## FeCo9Pt2 (P3m1)
HSE03 results
remark: doubtful: the cell isn't fully relaxed
density of states within about 0.4 eV of the Fermi level: 0.349 states/eV per atom
spin polarisation near the Fermi level: -27.55 %
largest spin moment on one atom: 3.210 μB

## CrSO4 (No. 15)
mBEEF results
formation energy: -1.77 eV/atom